Simulation summary

- cubic MgZrNiRh (F-43m): r2SCAN meta-GGA calculated bandgap 0.00 eV
- triclinic CeSe4Br6 (P-1): r2SCAN+rVV10 calculated bandgap 1.07 eV
- TiTaN (P4/mmm): HSE06 hybrid DFT calculated bandgap 0.00 eV
- tetragonal Ca2FeO4 (I4/mmm): HSE06 hybrid DFT calculated bandgap 0.00 eV
- triclinic Ag3Hf2F14 (P-1): HSE06 hybrid DFT calculated bandgap 2.89 eV
- monoclinic RhIrBi6 (C2/m): r2SCAN+rVV10 calculated bandgap 0.00 eV
- monoclinic Ba2HOAt (C2/m): HSE06 hybrid DFT calculated bandgap 4.12 eV
- monoclinic Ca2Co2Ge2N (C2/m): r2SCAN meta-GGA calculated bandgap 0.00 eV
- tetragonal copper(II) sulfate (P-42c): HSE06 hybrid DFT calculated bandgap 3.16 eV
- monoclinic C17H15BrO4 (Pc): r2SCAN+rVV10 calculated bandgap 3.12 eV
- tetragonal La2OsRhAs2O2 (P-4m2): r2SCAN meta-GGA calculated bandgap 0.00 eV
- orthorhombic KTl2Sn2Br7 (Imm2): HSE06 hybrid DFT calculated bandgap 2.26 eV
- monoclinic K3SmTm2S6 (C2/m): r2SCAN+rVV10 (remark: 4f levels left out) calculated bandgap 2.63 eV
- rhombohedral PtTi3Te6 (R-3): HSE06 hybrid DFT calculated bandgap 0.00 eV
- SrHf(PO4)2 (C2/c): HSE06 hybrid DFT calculated bandgap 6.95 eV
- monoclinic Cs6Dy21S34Cl (C2/m): HSE06 hybrid DFT (remark: 4f levels left out) calculated bandgap 2.75 eV